{"compound": "a bilayer of α-In2Se3 (fourfold side up) on α-In2Se3 (fourfold side down) in AbBcA AcBbA stacking", "system": "at +2% biaxial strain, sites lettered from the bottom, anions in capitals", "method": "optB86b-vdW", "remark": "not checked against measurements; sensitive to the choice of valence shells", "stacking energy ΔE_stack relative to the AbBcA BaCcB registry [meV per unit cell]": 126.78, "spacing of the atomic planes bounding the van der Waals gap [Å]": 3.808}